Simulation summary

Within revTPSS, WSc6O12 (R-3) (uniaxial [1-100] strain of +2%) (remark: doubtful) is found to have a mean electron effective mass of 4.10 electron masses. Within DFT (LDA), MgHg2S3 (Cm) is found to have a mean electron effective mass of 0.07 electron masses. Within TASK, PbZn4Se5 (I-4m2) is found to have a mean electron effective mass of 0.65 electron masses. Within r2SCAN+D3(BJ), Al3B5N8 (P-6m2) is found to have a mean electron effective mass of 1.00 electron masses. Within rev-vdW-DF2, Sc2S2Te (Immm) is found to have a mean electron effective mass of 0.53 electron masses. Within rVV10, C8H2Cl4O4 (C2/m) is found to have a mean electron effective mass of 2.12 electron masses. Within DFT-PBEsol, PdRbCsGe2 (P-6m2) is found to have a mean electron effective mass of 0.33 electron masses. Within DFT-HSE06, CrFrSe2 (R-3m) is found to have a mean electron effective mass of 0.33 electron masses.